Calculated properties

With HSE06, we obtain for the neutral Te(Sc) defect (13-fold site) in Sc6CoTe2 (P-62m, no. 189) (27-atom cell) a DOS within ~0.4 eV of E_F of 0.649 states/eV per atom. With MACE-MPA-0 (machine-learned potential), we obtain for CoNi3 (R-3m, no. 166) a ΔH_f of 0.0 eV per atom. Calculations on a (100)-oriented slab of CaPd4In2 (about 8 Å thick (on the ordered crystal's own axes), with Tl for the outermost In) with PBEsol yield a vacuum work function of 4.2 eV. With PBEsol, we obtain for P substituting for Se in CdAl2S3Se (P1) (1 in 5) a total spin moment m_s of the cell of 1 μB and a largest atomic spin magnetic moment of 0.435 μB. With LDA, we obtain for a (100)-oriented slab of Ta4N5 (about 14 Å thick) a vacuum work function of 3.1 eV. Calculations on a (010)-oriented surface of AgCu5 (Amm2, no. 38) (3.9 Å film) with r2SCAN yield a γ_surf of 1.5 J/m^2. With HSE06, we obtain for the C(N) defect (site 1 of 3) in Al5BN3As3 (P3m1, no. 156) (1 in 12) (remark: doubtful: it includes the strain energy of another functional's geometry) a substitution energy E_sub of 1.1 eV. With r2SCAN+rVV10, we obtain for the Hg(Au) defect in Hf4Pt3Au (Pm, no. 6) (1 in 4) a substitution energy E_sub of 1.1 eV. Calculations on a (110)-oriented surface of W4Rh5Zn (P4/mmm, no. 123) (7.8 Å film) with r2SCAN yield a calculated E_g of 0.0 eV. With r2SCAN+rVV10, we obtain for a (001)-oriented surface of Y3AlSe2 (Immm, no. 71) (6.3 Å film) a calculated E_g of 0.0 eV. Calculations on the neutral O(i) defect in Sr2HfTe4 (Pbam, no. 55) (28-atom cell, from the pure elements) with r2SCAN yield a defect formation enthalpy ΔH_f of -2.4 eV. With AM05, we obtain for Be substituting for Al in RuAl2 (Fddd) (1 in 32) (remark: doubtful: it includes the strain energy of another functional's geometry) a substitution energy E_sub of 1.0 eV.